Simulation summary

r2SCAN gives hexagonal Mg6PdSb2 (P-62m, #189) a mean atoms-in-molecules (AIM) charge on Mg of 1.50 e, a mean atoms-in-molecules (AIM) charge on Pd of -4.02 e and a mean atoms-in-molecules (AIM) charge on Sb of -2.50 e.
r2SCAN gives tetragonal NiIr4 (I4/m, #87) a mean atoms-in-molecules (AIM) charge on Ni of 0.37 e and a mean atoms-in-molecules (AIM) charge on Ir of -0.09 e.
r2SCAN+rVV10 predicts that monoclinic Sr3GaSb (C2/m, #12) has a mean atoms-in-molecules (AIM) charge on Sr of 1.21 e, a mean atoms-in-molecules (AIM) charge on Ga of -1.57 e and a mean atoms-in-molecules (AIM) charge on Sb of -2.07 e.
r2SCAN predicts that tetragonal AgMo2SbO8 (I-4, #82) has a mean atoms-in-molecules (AIM) charge on Ag of 0.82 e, a mean atoms-in-molecules (AIM) charge on Mo of 2.72 e, a mean atoms-in-molecules (AIM) charge on Sb of 2.16 e and a mean atoms-in-molecules (AIM) charge on O of -1.05 e.
r2SCAN predicts that tetragonal Pt3Ga (P4/mbm, #127) has a mean atoms-in-molecules (AIM) charge on Pt of -0.33 e and a mean atoms-in-molecules (AIM) charge on Ga of 1.00 e.
r2SCAN predicts that monoclinic Gd4Al4O11 (Pm, #6) has a mean atoms-in-molecules (AIM) charge on Gd of 2.06 e, a mean atoms-in-molecules (AIM) charge on Al of 2.33 e and a mean atoms-in-molecules (AIM) charge on O of -1.60 e.
r2SCAN gives orthorhombic Mn2C (Pnnm, #58) a mean atoms-in-molecules (AIM) charge on Mn of 0.77 e and a mean atoms-in-molecules (AIM) charge on C of -1.55 e.
r2SCAN predicts that Y5PdS4 (C2/m) has a mean atoms-in-molecules (AIM) charge on Y of 1.75 e, a mean atoms-in-molecules (AIM) charge on Pd of -2.10 e and a mean atoms-in-molecules (AIM) charge on S of -1.66 e.
r2SCAN gives tetragonal hafnium diarsenide (I4/mcm, #140) a mean atoms-in-molecules (AIM) charge on Hf of 1.78 e and a mean atoms-in-molecules (AIM) charge on As of -0.89 e.
r2SCAN+rVV10 gives orthorhombic C9H3Cl3O3 (P212121, #19) a mean atoms-in-molecules (AIM) charge on C of 0.42 e, a mean atoms-in-molecules (AIM) charge on H of 0.14 e, a mean atoms-in-molecules (AIM) charge on O of -1.16 e and a mean atoms-in-molecules (AIM) charge on Cl of -0.22 e.
r2SCAN gives Ba2RhPt3In4 (P-4m2) a mean atoms-in-molecules (AIM) charge on Ba of 1.32 e, a mean atoms-in-molecules (AIM) charge on Rh of -0.71 e, a mean atoms-in-molecules (AIM) charge on Pt of -1.27 e and a mean atoms-in-molecules (AIM) charge on In of 0.47 e.
r2SCAN gives tetragonal LaScAl (P4/nmm, #129) a mean atoms-in-molecules (AIM) charge on La of 0.60 e, a mean atoms-in-molecules (AIM) charge on Sc of 1.06 e and a mean atoms-in-molecules (AIM) charge on Al of -1.61 e.
r2SCAN+rVV10 gives monoclinic CaC2O4N4H6 (P21/c, #14) a mean atoms-in-molecules (AIM) charge on Ca of 1.64 e, a mean atoms-in-molecules (AIM) charge on C of 2.18 e, a mean atoms-in-molecules (AIM) charge on O of -1.33 e, a mean atoms-in-molecules (AIM) charge on N of -0.83 e and a mean atoms-in-molecules (AIM) charge on H of 0.44 e.
r2SCAN predicts that rhombohedral SrScPt2 (R-3m, #166) has a mean atoms-in-molecules (AIM) charge on Sr of 1.40 e, a mean atoms-in-molecules (AIM) charge on Sc of 1.61 e and a mean atoms-in-molecules (AIM) charge on Pt of -1.51 e.
r2SCAN predicts that orthorhombic NaBaEuSi3O9 (P212121, #19) has a mean atoms-in-molecules (AIM) charge on Na of 0.89 e, a mean atoms-in-molecules (AIM) charge on Ba of 1.68 e, a mean atoms-in-molecules (AIM) charge on Eu of 2.19 e, a mean atoms-in-molecules (AIM) charge on Si of 3.31 e and a mean atoms-in-molecules (AIM) charge on O of -1.63 e.
r2SCAN gives orthorhombic YNi2Sn (Pmma, #51) a mean atoms-in-molecules (AIM) charge on Y of 1.63 e, a mean atoms-in-molecules (AIM) charge on Ni of -0.55 e and a mean atoms-in-molecules (AIM) charge on Sn of -0.54 e.
r2SCAN gives Y4Ga3 (R-3) a mean atoms-in-molecules (AIM) charge on Y of 1.38 e and a mean atoms-in-molecules (AIM) charge on Ga of -1.84 e.
r2SCAN predicts that monoclinic K2Mg(NH2)4 (P21/c, #14) has a mean atoms-in-molecules (AIM) charge on K of 0.83 e, a mean atoms-in-molecules (AIM) charge on Mg of 1.71 e, a mean atoms-in-molecules (AIM) charge on N of -1.45 e and a mean atoms-in-molecules (AIM) charge on H of 0.30 e.
r2SCAN+U gives trigonal CdNpTiO6 (P-31c, #163) a mean atoms-in-molecules (AIM) charge on Cd of 1.44 e, a mean atoms-in-molecules (AIM) charge on Np of 2.82 e, a mean atoms-in-molecules (AIM) charge on Ti of 2.35 e and a mean atoms-in-molecules (AIM) charge on O of -1.10 e.
r2SCAN gives orthorhombic Y3Mn2Ga9 (Immm, #71) a mean atoms-in-molecules (AIM) charge on Y of 1.58 e, a mean atoms-in-molecules (AIM) charge on Mn of 0.21 e and a mean atoms-in-molecules (AIM) charge on Ga of -0.57 e.
r2SCAN predicts that tetragonal MnCuAu (I4mm, #107) has a mean atoms-in-molecules (AIM) charge on Mn of 0.88 e, a mean atoms-in-molecules (AIM) charge on Cu of -0.04 e and a mean atoms-in-molecules (AIM) charge on Au of -0.84 e.
r2SCAN gives monoclinic Sc6RuIn3 (P21/m, #11) a mean atoms-in-molecules (AIM) charge on Sc of 1.29 e, a mean atoms-in-molecules (AIM) charge on Ru of -2.84 e and a mean atoms-in-molecules (AIM) charge on In of -1.63 e.
r2SCAN gives rhombohedral BaPt2In (R-3m, #166) a mean atoms-in-molecules (AIM) charge on Ba of 1.34 e, a mean atoms-in-molecules (AIM) charge on Pt of -0.98 e and a mean atoms-in-molecules (AIM) charge on In of 0.62 e.
r2SCAN+U predicts that triclinic MgMnV(PO4)2F2 (P-1, #2) has a mean atoms-in-molecules (AIM) charge on Mg of 1.78 e, a mean atoms-in-molecules (AIM) charge on Mn of 1.63 e, a mean atoms-in-molecules (AIM) charge on V of 2.35 e, a mean atoms-in-molecules (AIM) charge on P of 3.90 e, a mean atoms-in-molecules (AIM) charge on O of -1.50 e and a mean atoms-in-molecules (AIM) charge on F of -0.79 e.
r2SCAN predicts that Ti3Ni5 (Ibam) has a mean atoms-in-molecules (AIM) charge on Ti of 1.36 e and a mean atoms-in-molecules (AIM) charge on Ni of -0.82 e.
r2SCAN predicts that tetragonal LaAg2Ga2 (P4/nmm, #129) has a mean atoms-in-molecules (AIM) charge on La of 1.57 e, a mean atoms-in-molecules (AIM) charge on Ag of -0.69 e and a mean atoms-in-molecules (AIM) charge on Ga of -0.10 e.
r2SCAN gives hexagonal Fe6Ge2P (P-62m, #189) a mean atoms-in-molecules (AIM) charge on Fe of 0.30 e, a mean atoms-in-molecules (AIM) charge on Ge of -0.46 e and a mean atoms-in-molecules (AIM) charge on P of -0.87 e.
r2SCAN gives rhombohedral strontium nitride fluoride (R3m, #160) a mean atoms-in-molecules (AIM) charge on Sr of 1.44 e, a mean atoms-in-molecules (AIM) charge on N of -1.97 e and a mean atoms-in-molecules (AIM) charge on F of -0.91 e.
r2SCAN gives hexagonal Ba4Ga5 (P63/mmc, #194) a mean atoms-in-molecules (AIM) charge on Ba of 0.89 e and a mean atoms-in-molecules (AIM) charge on Ga of -0.71 e.
r2SCAN predicts that orthorhombic LaNi5B2 (Immm, #71) has a mean atoms-in-molecules (AIM) charge on La of 1.42 e, a mean atoms-in-molecules (AIM) charge on Ni of -0.12 e and a mean atoms-in-molecules (AIM) charge on B of -0.42 e.
r2SCAN+rVV10 predicts that monoclinic CoTi4Te8 (C2/m, #12) has a mean atoms-in-molecules (AIM) charge on Co of 0.39 e, a mean atoms-in-molecules (AIM) charge on Ti of 1.46 e and a mean atoms-in-molecules (AIM) charge on Te of -0.78 e.
r2SCAN gives orthorhombic potassium ethanedioate (Pbam, #55) a mean atoms-in-molecules (AIM) charge on K of 0.88 e, a mean atoms-in-molecules (AIM) charge on C of 1.72 e and a mean atoms-in-molecules (AIM) charge on O of -1.30 e.